* tetragonal Cu2ZnAlSe4 (No. 121), aluminum-site lead (Pb_Al), 1/4 substitution: PET-OMat-S (machine-learned potential) substitution energy 1.63 eV